Calculated properties

TaPt [P4/mmm]
functional: DFT (r2SCAN)
volume: 16 Å³/atom

Ir$_2$Ni$_4$In$_2$BC [I4/mmm]
functional: r2SCAN+rVV10
volume: 12 Å³/atom